Compound	Symmetry	Functional	Result
Co5 Ir2	C2/m	r2SCAN meta-GGA	mean Bader charge (Co) 0.31 e; mean Bader charge (Ir) -0.76 e
Br8 Cs2 Sn3	C2/m	r²SCAN+rVV10	mean Bader charge (Cs) 0.86 e; mean Bader charge (Sn) 1.18 e; mean Bader charge (Br) -0.66 e
Mg12Zn2In5	C2/m	r2SCAN meta-GGA	mean Bader charge (Mg) 1.27 e; mean Bader charge (Zn) -2.55 e; mean Bader charge (In) -2.02 e
Cr1 Mo2	Cmcm	r2SCAN meta-GGA	mean Bader charge (Mo) -0.12 e; mean Bader charge (Cr) 0.24 e